DFT results

Within r2SCAN+rVV10, the reaction Si-O + CH3OH → Si-OCH3 + H-O of one molecule with one Si-O bond in organosilicate glass (SiCOH) with CH2 as a quarter of its bridges (modelled as Si32C16O48H32) (at one 1.62 Å bond picked as typical, with the attacked Si bonded to 4 O, and the leaving O to 2 Si at an angle of 128° to the bond, in the product) (remark: the glass is a bond-switching model) is found to have a net atomic charge on the attacked Si (Bader) of 3.26 e, a leaving O Bader charge of -1.48 e, a q_Bader(O of the molecule) of -1.40 e and a q_Bader(transferred H) of 0.66 e.
Within r2SCAN+rVV10, the reaction Si-Si + HCl → Si-Cl + H-Si of one molecule with one Si-Si bond in amorphous Si40O70 cell representing SiOₓ at x = 1.75 (at one 2.3 Å bond picked for a low product, with the attacked Si bonded to 3 O and 1 Si, and the leaving Si to 3 O and 1 Si at angles of 110°, 110° and 111° to the bond, at the transition state) (remark: the glass is a bond-switching model; other bonds change too; the highest of 2 saddles) is found to have a net atomic charge on the attacked Si (Bader) of 3.15 e, a leaving Si Bader charge of 3.12 e, a q_Bader(Cl of the molecule) of -0.70 e and a q_Bader(transferred H) of -0.76 e.